Calculated properties

crystal, space group, system, theory, remark, result
Mg substituting for Al at the (211) twin boundary in θ-CuAl2, -, "substituting for Al 3.3 Å from the boundary plane, one solute atom per 0.74 nm²", r²SCAN, not checked against measurements, "segregation energy E_seg (zero: solute substituting in bulk CuAl2, negative: bound) -0.13 eV"
P6₃mc phase of InN with 2.78% of its indium atoms replaced by silicon (8.9×10²⁰ cm⁻³), -, "periodic charge-neutral doping, pristine r2SCAN lattice constants, SOC not included", TASK on r²SCAN geometries, the same calculation in HSE06 missed its lab check, "absorption-edge blueshift of the pristine host in the rigid-band approximation (RBA) at equivalent electron doping 1.693 eV; optical mass m_opt of the unperturbed host bands filled to the same electron concentration 0.390 m_e; ħω_p (unscreened, undoped host in the RBA, equal electron density) 1.77 eV"
β-gallium oxide, C2/m, "defect pair of a silicon substitutional on gallium and a lithium substitutional on gallium (Si_Ga–Li_Ga), charge +1, at a 4-fold site of Ga, C1 symmetry, local vibrational mode: the 2nd highest of 3, mainly a stretch of O-Si", r²SCAN, "its lab check passed, but had no case like this; may lie within the host's longitudinal optical band", "harmonic wavenumber 855 cm^-1; harmonic vibrational frequency with silicon-30 substituted for the defect's silicon-28 atom 847 cm^-1; ω_harm (¹⁶O→¹⁸O, one O at 1.66 Å from defect Si) 839 cm^-1"
reaction Ru(acac)2* → Ru(acac)* + acac* on Al-terminated RuAl(100) precovered with 7.4 Al per nm², -, "1.61 nm² cell, acac: acetylacetonate", harmonic transition-state theory on optB88-vdW//rev-vdW-DF2, the same calculation in rev-vdW-DF2 missed its lab check on clean surfaces' barriers; the surface itself rearranges, log10 of the backward rate constant in site⁻¹ s⁻¹ at 300 °C and unit coverages 1.7